DFT results

## Mg2NF (I41/amd, tetragonal)
PBEsol results
calculated band gap: 2.19 eV

## VZr6Sb2 (P-62m, hexagonal)
HSE06 results
cell volume per atom: 21.6 A^3/atom

## TaAlMg2N4 (Pmn21, orthorhombic), selenium on the nitrogen site (site 3 of 3), sublattice concentration 1/16
r2SCAN results
a: 6.748 Å
b lattice parameter: 5.881 Å
c lattice constant: 5.228 Å
mean dopant-site bond length (CN = 4): 2.449 Å
per-atom volume change ΔV/V_0: 5.148 %

## In2AuBa8(001) slab (C2/m, monoclinic), 22.7 Å thick
PBEsol results
calculated band gap: 0.00 eV

## Y2ZnSn (P-1), As substituting for Sn, 1 in 8
LDA results
remark: doubtful: it includes the strain energy of another functional's geometry
substitutional energy: -1.18 eV

## InCr6Si (Pm-3, cubic), neutral vacancy on the indium sublattice, 32-atom host supercell
PBEsol results
density of electronic states g(E) within roughly 0.4 eV on either side of the Fermi level: 0.807 states/eV per atom

## Ti6BP2(10-10) slab (P-62m, hexagonal), 22.6 Å thick
r2SCAN-L results
density of electronic states g(E) within roughly 0.2 eV on either side of the Fermi level: 0.693 states/eV per atom

## BaNi2As2O8 (R-3), Ir substituting for As, 1 in 8
PBEsol results
total spin magnetic moment of the cell: 16 μB
maximum spin magnetic moment on a single atom: 1.568 μB